r²SCAN predicts that an F interstitial at the Σ11 (113)/[1-10] symmetric tilt GB in CoSi2 (fluorite structure) (most stable interstitial site, one solute atom per 0.94 nm²) (remark: not checked against measurements) has a ΔE_seg (bulk interstitial reference in CoSi2, negative = segregation favored) of -2.79 eV.